Calculated properties

Formula & Functional & Pd-Cl bond length to the leaving ligand in the reactant [Å] & Total Wiberg-Mayer bond index to the leaving ligand & Relaxed bond force constant k$_{relaxed}$ for the bond that dissociates [N/m] & net charge on the dissociating ligand in the undissociated reactant from Bader analysis [e] & Electronic dissociation energy to frozen fragments [kJ/mol] \\
\hline
the gas-phase reaction PdCl → Pd + Cl & PBE0-D3(BJ) & 2.232 & 0.77 & 203 & -0.50 & 289 \\